DFT results

| Formula | Case | Theory | Remark | Result |
|---|---|---|---|---|
| α-cristobalite SiO2(101) with 4.9 Q3 silanols (single Si-OH) per nm² | reaction O-H* + Ni(dmap)2 → O-Ni(dmap)* + Hdmap (first ligand exchange; dmap = 1-dimethylamino-2-propoxo), surface cell area 1.63 nm² | transition-state theory on r2SCAN+rVV10 | this method missed its lab check on barriers; a lower path may exist; a spin crossing wasn't calculated; the products lie above the transition state | log10 of the rate constant in s⁻¹ from the adsorbed state at 100 °C 9.4; log10 of the rate constant in s⁻¹ from the adsorbed state at 200 °C 10.2; log10 of the rate constant in s⁻¹ from the adsorbed state at 300 °C 10.7; log10 of the rate constant in s⁻¹ from the adsorbed state at 400 °C 11.0 |
| β-Si3N4(0001) substrate with reactive-site densities of 6.0 NH2/nm² and 6.0 NH/nm² | reaction N-SiH(NMe2)2* + NH2 → N-SiH(NH2)(NMe2)* + NMe2 (ligand's substitution by a radical; following N-H* + SiH(NMe2)3 → N-SiH(NMe2)2* + HNMe2; the grafted Si is bonded to one NH of the surface), surface cell area 1.50 nm² | transition-state theory on HSE06-D3(BJ)//r2SCAN+rVV10 with a ωB97M-V cluster correction | not checked against measurements; a barrierless path may exist; an electron probably moves on adsorption; the surface has already gained unpaired spins | log10 of the rate constant in s⁻¹ from the adsorbed state at 100 °C 8.0; log10 of the rate constant in s⁻¹ from the adsorbed state at 200 °C 9.1 |
| otherwise clean InP(110) | reaction Cl* + H* → HCl(g) (recombinative desorption) at two bonded surface atoms (In-Cl and P-H), 1.47 nm² cell | transition-state theory on HSE06-D3(BJ)//r2SCAN+rVV10 | r2SCAN+rVV10 missed its lab check on barriers; the products lie above the transition state | log10 of the rate coefficient for crossing the barrier, in s⁻¹, at 400 °C 2.9; log10 of the rate coefficient for crossing the barrier, in s⁻¹, at 550 °C 4.7; log10 of the rate coefficient for crossing the barrier, in s⁻¹, at 700 °C 6.0 |
| otherwise clean Ge(001)-2×1 | reaction BCl* → B* + Cl* (decomposition of an adsorbed fragment; the group's Cl moves to a surface Ge atom that is two bonds from its site) bridging the two atoms of one dimer (Ge and Ge), 2.56 nm² cell | transition-state theory on rev-vdW-DF2//r2SCAN+rVV10 | r2SCAN+rVV10 missed its lab check on barriers | log10 of the rate coefficient for crossing the barrier, in s⁻¹, at 300 °C 3.3; log10 of the rate coefficient for crossing the barrier, in s⁻¹, at 400 °C 4.7; log10 of the rate coefficient for crossing the barrier, in s⁻¹, at 500 °C 5.7 |
| 2×1-reconstructed Si(001) with all other surface sites terminated by H | reaction CH3* + H* → CH4(g) (recombinative desorption) at facing atoms of two dimer rows (Si-CH3 and Ge-H), 2.36 nm² surface cell | transition-state theory on r2SCAN+rVV10 | this method missed its lab check on barriers | log_10 of the elementary rate constant k in s⁻¹ for passage over the barrier at T = 400 °C -6.9; log_10 of the elementary rate constant k in s⁻¹ for passage over the barrier at T = 600 °C -2.4; log_10 of the elementary rate constant k in s⁻¹ for passage over the barrier at T = 800 °C 0.5; log_10 of the elementary rate constant k in s⁻¹ for passage over the barrier at T = 1000 °C 2.4 |
| otherwise clean Si(001) surface in its 2×1 reconstruction under −1.5% in-plane strain | reaction SiH2Cl* → SiH2* + Cl* (decomposition of an adsorbed fragment; the group's Cl moves to a surface Si atom that is three or more bonds from its site, and its Si atom bonds to a surface Si atom that is two bonds from its site) at the two atoms of one dimer (Si-SiH2Cl and Si-Cl), surface cell area 2.29 nm² | transition-state theory on rev-vdW-DF2//r2SCAN+rVV10 | r2SCAN+rVV10 missed its lab check on barriers; a state with two lone dangling bonds may have a lower, spin-polarized form; the reference surface relaxed to a lower form | log10 of the rate coefficient for crossing the barrier, in s⁻¹, at 400 °C 8.6; log10 of the rate coefficient for crossing the barrier, in s⁻¹, at 600 °C 9.3 |
| clean a-HfO2 | etch step SOCl2(g) → Cl (on 1 Hf) + SOCl (on 1 Hf and 1 O), with the surface's O-Hf formed, and Hf-O parted (SOCl2 breaking its S-Cl bond), surface unit cell of 1.19 nm² | transition-state theory on HSE06-D3(BJ)//r2SCAN+rVV10 | not checked against measurements; one patch of a glass that a learned potential made | log10 of the rate constant (s⁻¹) from the adsorbed state at 25 °C 5.5; log10 of the rate constant (s⁻¹) from the adsorbed state at 250 °C 8.3; log10 of the rate constant (s⁻¹) from the adsorbed state at 600 °C 9.8 |
| (0001) surface of LaF3 | ligand transfer F* + AlH(CH3)2 → H* + AlF(CH3)2, which hands H to a top La atom (originally bonded to 9 F), surface unit cell of 1.33 nm² | transition-state theory on HSE06-D3(BJ)//r2SCAN+rVV10 | r2SCAN+rVV10 missed its lab check on barriers; a higher saddle may lie on the way; a lower path may exist; other bonds change too; the barrier may be largely the molecule's release from another site; the products lie above the transition state; the saddle may be that of another motion | log10 of the rate constant (s⁻¹) from the adsorbed state at 150 °C 0.8; log10 of the rate constant (s⁻¹) from the adsorbed state at 250 °C 2.8; log10 of the rate constant (s⁻¹) from the adsorbed state at 350 °C 4.2 |